Simulation summary

Nb5VIr2 [#115] by r²SCAN → density of states at the Fermi level 0.56 per eV per atom